{"compound": "zincblende GaAs", "space_group": "F-43m, no. 216", "system": "Ga-B pair (Ga_As–B_Ga), ground-state structure at each charge state q", "method": "HSE06", "change in formation energy at a hydrostatic volume change of -1.5% (charge +1, Fermi level at the valence band top) [meV]": -76, "change in formation energy at a hydrostatic volume change of +1.5% (charge +1, Fermi level at the valence band top) [meV]": 66, "change in formation energy at +2% biaxial strain in the (001) plane in the most favourable orientation (charge +1, Fermi level at the valence band top) [meV]": 192, "change in formation energy at -1% strain under uniaxial stress along [110] in the most favourable orientation (charge +1, Fermi level at the valence band top) [meV]": -11, "change in formation energy at +1% strain under uniaxial stress along [110] in the most favourable orientation (charge +1, Fermi level at the valence band top) [meV]": 22}
{"compound": "Al(CH3)Cl2 on aluminum-terminated D0₂₃-structured ZrAl3(110)", "method": "rev-vdW-DF2", "shortest bond from adsorbate Al to surface Zr [Å]": 2.93, "shortest bond from adsorbate Al to surface Al [Å]": 2.95, "shortest bond from adsorbate Cl to surface Al [Å]": 2.33, "Al-C bond length within the adsorbate [Å]": 1.97, "C-H bond length within the adsorbate [Å]": 1.10, "longest Al-Cl bond length within the adsorbate [Å]": 2.43}
{"compound": "aqueous reaction [V(H2O)6]3+ + C2H4O7P24- ⇄ [V(C2H5O7P2)(OH)(H2O)3]- + 2 H2O", "system": "ligand, in any protonation state: 1-hydroxyethane-1,1-diphosphonate", "method": "ωB97M-V/SMD//B3LYP-D4 with no outer waters", "remark": "this method missed its lab check; the method's mean absolute error on like measurements is 9.3 log units", "log10 of the binding constant at 25 °C": 51.2, "standard Gibbs energy of reaction at 25 °C [kJ/mol]": -292.5}
{"compound": "reconstructed fluorinated wurtzite ZnO(10-10) surface bearing F, after adsorption of 4.5 HF molecules per nm²", "system": "reaction HF(g) → HF(surface, split or whole), cell area 1.34 nm²", "method": "HSE06//r²SCAN+rVV10", "remark": "not checked against measurements; a rebuilt layer, which a real surface needn't reach", "mean reaction energy (from zero up to this coverage) [eV]": -0.66, "mean reaction energy (from 3.0 per nm² up to this coverage) [eV]": -1.14}
{"compound": "SiO2(101) (α-cristobalite), 4.9 nm⁻² single silanols + 2.5 nm⁻² added HF", "system": "one impact of a neutral 50 eV Ar atom, 0 K slab, normal-incidence trajectory whose line lies 1.30 Å from O 1.1 Å under the top and 0.26 Å from Si 2.1 Å under the top, taken at the projectile's force maximum", "method": "RPBE on r²SCAN geometries", "remark": "not checked against measurements; one trajectory, not a mean", "potential energy (relative to the slab at rest and the projectile far away) [eV]": 26.89}
{"compound": "gas-phase proton-transfer reaction Hf(NH2)Cl3 + NH3 → Hf(NH2)2Cl2 + HCl", "method": "transition-state theory with Eckart tunneling on ωB97M-V//ωB97X-D3(BJ)", "remark": "this method missed its lab check on rates", "log10 of the reaction probability per collision (100 °C, high-pressure limit)": -15.2, "log10 of the reaction probability per collision (200 °C, high-pressure limit)": -12.9, "log10 of the reaction probability per collision (300 °C, high-pressure limit)": -11.4, "log10 of the reaction probability per collision (400 °C, high-pressure limit)": -10.3}
{"compound": "bare NiAl(110)", "system": "ordered monolayer of the phosphonic acid C7H9O3P (R-PO(OH)2 → RPO3H* + ½ H2, R = benzyl)", "method": "BEEF-vdW on rev-vdW-DF2 geometries", "remark": "this kind of calculation missed its lab check", "packing density with the lowest energy per molecule (out of 3.46 and 4.33) [molecules/nm²]": 3.46}
{"compound": "amorphous mixed oxide of indium, gallium and zinc in the atomic proportions 1:3:2", "system": "H that isn't a hydroxyl's at an O vacancy holding one H (charge 0; with one electron trapped on metals)", "method": "r²SCAN", "remark": "not checked against measurements; a learned potential made the glass; such forms are almost never the stable ones; some sites may ionize in a larger cell; some sites have a separate and much higher structure than the next lower charge's", "isotropic ¹H hyperfine coupling (mean over 23 sites) [MHz]": 66, "isotropic ¹H hyperfine coupling (lowest of 23 sites) [MHz]": 1.0, "isotropic ¹H hyperfine coupling (highest of 23 sites) [MHz]": 234, "scatter (1σ) of the isotropic ¹H hyperfine coupling (over 23 sites) [MHz]": 70, "isotropic ¹H hyperfine coupling (mean over the 6 sites where it's bonded to 2 Ga) [MHz]": 44}
{"compound": "ordered AlSb0.125As0.875", "space_group": "F-43m, no. 216", "system": "Bi substitutional on Al, ordered-alloy host, Wyckoff position 16e, coordinated by 4 As atoms (mean bond length 2.48 Å)", "method": "r²SCAN with HSE06 band edges", "zero phonon line (electron capture at charge +1) [eV]": 0.93, "relaxation energy (electron capture at charge +1) [eV]": 0.15, "mean phonon energy (electron capture at charge +1) [meV]": 35, "lower bound on the Huang Rhys factor (electron capture at charge +1)": 4.3, "classical barrier to nonradiative capture (electron capture at charge +1) [eV]": 0.98, "emission width at 300 K (electron capture at charge +1) [eV]": 0.22}
{"compound": "CH3CH(CH3)CH3 on Al-terminated Ni2Al3(10-11)", "method": "rev-vdW-DF2", "remark": "this method missed its lab check on binding energies", "harmonic free energy of adsorption at 10 Pa (200 °C) [eV]": 0.69, "harmonic free energy of adsorption at 10 Pa (300 °C) [eV]": 0.90, "harmonic free energy of adsorption at 10 Pa (400 °C) [eV]": 1.12}
{"compound": "indium zinc oxide (amorphous, 1 In per 1 Zn)", "system": "O atom (neighbours Zn at 1.84 Å (which has 4 O), Zn at 1.90 Å (4 O), In at 2.09 Å (5 O)), quenched sample no. 5, free of defects, convolved with a 1 eV broadening function, energies calibrated on the observed peak of ZnO", "method": "r²SCAN with half a core hole", "remark": "such values missed their lab check; a learned potential made the glass", "onset of the O K-edge absorption (where the cross-section reaches 0.25 Mb) [eV]": 531.24, "centroid of the O K-edge absorption (over 528 to 548 eV) [eV]": 538.72, "peak energy of the O K-edge absorption (1st of 3 peaks) [eV]": 533.6, "peak energy of the O K-edge absorption (2nd of 3 peaks) [eV]": 537.3, "peak energy of the O K-edge absorption (3rd of 3 peaks) [eV]": 541.7}
{"compound": "amorphous In-Ga-Zn oxide (In:Ga:Zn = 1:4:1)", "system": "Ga atom (bonded to 5 O; 2.46 Å from the defect) at an O vacancy (charge +2; the missing O was bonded to 1 In, 2 Ga and 1 Zn; nearest metals In at 2.4 Å, Ga at 2.5 Å, Zn at 2.7 Å, Ga at 2.8 Å and Zn at 3.2 Å)", "method": "LAK on r²SCAN geometries", "remark": "such values missed their lab check; a learned potential made the glass; includes a lasting rearrangement of the glass; the sign means little, as η is near 1", "quadrupole coupling C_Q of ⁷¹Ga [MHz]": 18.4}